First-principles data

* film of Ta(110) on TiO2-terminated BaTiO₃(001) (cubic perovskite structure): r²SCAN+rVV10 spacing 1.72 Å
* film of V(110) on Zr-terminated CaZrO₃(010) (orthorhombic perovskite structure): r²SCAN+rVV10 spacing 1.43 Å